Simulation summary

PET-OMAD-S (machine-learned potential) gives InGa<sub>4</sub>P<sub>3</sub>As<sub>2</sub> in R3m, no. 160 (remark: without LO-TO splitting) a top zone-centre optical mode of 368 cm⁻¹.